We ran HSE06 on Ba4MgSi2N6 (space group Fddd) and found that its calculated band gap is 2.55 eV.

We ran r2SCAN on La2YNi4Ga2 (space group C2/m) and found that its calculated band gap is 0.00 eV.

We ran r2SCAN on NiRuSb6 (space group C2/m) and found that its calculated band gap is 0.00 eV.

When Cr3Ga4 (space group C2/m) is calculated with HSE06, the calculated band gap is 0.00 eV.

We ran r2SCAN on Y2Rh5GaB2 (space group P4/mbm) and found that its calculated band gap is 0.00 eV.

We ran HSE06 on Fr2LiCoF6 (space group C2/m) and found that its calculated band gap is 4.01 eV.

We ran r2SCAN+rVV10 on C12H14N2O3 (space group P-1) and found that its calculated band gap is 2.00 eV.

We ran HSE06 on NiMnSe4 (space group P2/m) and found that its calculated band gap is 0.00 eV.

When Pt9Sn2Ge (space group P4/mmm) is calculated with r2SCAN, the calculated band gap is 0.00 eV.

When KSbBr6 (space group P42/m) is calculated with HSE06, the calculated band gap is 2.05 eV.

We ran r2SCAN on Pt2Ge5 (space group C2/c) and found that its calculated band gap is 0.00 eV.

We ran HSE06 on ZnIn2TeS3 (space group P1) and found that its calculated band gap is 2.02 eV.